DFT results

[r2SCAN+rVV10] [AlMe2Cl]2 adsorbed on bare Cu(111), coverage 0.67 per nm², intact (remark: at best metastable, as a reacted form is lower in r2SCAN+rVV10): shortest bond from adsorbate Cl to surface Cu = 2.72 Å, largest change in Al-Cl bond length on adsorption = 0.027 Å